Simulation summary

Within rev-vdW-DF2, NiH(tmeda)Cl adsorbed on Al/Ni-terminated NiAl(110) (tmeda: tetramethylethylenediamine) is found to have a r(C–C) within the adsorbate of 1.51 Å, an adsorbate Ni–Cl bond length of 2.34 Å and an adsorbate Ni–H bond length of 1.56 Å.